Calculated properties

## monoclinic indium sulphide (In₂S₃) (space group #9)
DFT (r2SCAN) results
theoretical bandgap: 1.48 eV
lab value: In2S3 (β, I41/amd): band gap 2.0 eV (direct)

## orthorhombic ordered Mg₀.₇₅Zn₀.₂₅O (space group #65)
hybrid DFT (HSE06) results
theoretical bandgap: 5.22 eV